| crystal | space group | case | theory | remark | result |
|---|---|---|---|---|---|
| In2GaN3 | P31m | neutral In-site vacancy (V_In) (site 2 of 2), supercell size: 36 atoms, reference: pure elements | HSE06 | doubtful: it includes the strain energy of another functional's geometry | defect formation energy 6.09 eV |
| Y2PdAs2 | P63mc | (11-20) face, 8.5 Å thick layer | HISS | - | theoretical band gap 0.64 eV |
| Mo4Co3NiGe4 | Pm | - | PET-OMat-S (machine-learned potential) | - | shear modulus (Hill average) 89.31 GPa; Young's modulus (Hill average) 234.6 GPa; highest zone-centre vibration of the computed cell 308.4 cm⁻¹; energy of mixing from MoCoGe and MoNiGe in the Pnma structure 0.717 meV/atom; Poisson's ratio (Hill average) 0.313; longitudinal speed of sound in a polycrystal 5.935 km/s |
| GaBNP | P3m1 | (11-20) face, 6.4 Å thick layer | HSE06 | - | surface energy 1.07 J/m2 |
| HfRh6Ge3P | P-6m2 | Sn incorporated on the Ge sublattice (Sn_Ge), site fraction 1/9 | r2SCAN | - | lattice constant a 7.072 Å; lattice constant c 3.767 Å; mean distance from the doped site to its 6 nearest neighbours 2.617 Å; change in volume per atom 1.773 % |
| In2Ga2STe5 | Cm | (010) surface, 6.2 Å film | HSE06 | doubtful: the cells may differ in a second way, such as a distortion that only some of them made, so their differences needn't come from the stated change | theoretical band gap 1.96 eV |
| LaAg2Al2 | I4/mmm | In incorporated on the Ag sublattice (In_Ag), 25% In doping | r2SCAN | - | lattice constant a 4.477 Å; lattice constant c 10.97 Å; mean distance from the doped site to its 4 nearest neighbours 2.757 Å; change in volume per atom 2.205 % |
| TiMoCoAl | F-43m | - | LDA | - | density of states within about 0.4 eV of the Fermi level 1.425 states/eV per atom; spin polarisation near the Fermi level 1.88 %; largest spin moment on one atom 0.845 μB |
| HfRh6Si4 | P-6m2 | Ru incorporated on the Rh sublattice (Ru_Rh) (5-fold site), site fraction 1/18 | LDA | - | density of states within about 0.4 eV of the Fermi level 0.415 states/eV per atom |
| Y2Ga2ICl7 | P1 | - | rVV10 | doubtful | mean electron mass 1.25 m_e |
| TiV2N | P4/nmm | (100) face, 6.0 Å thick layer | HSE06 | - | density of states within about 0.2 eV of the Fermi level 0.525 states/eV per atom |
| YScCu2 | P4/mmm | (110) face, 7.0 Å thick layer | HISS | - | work function 3.30 eV |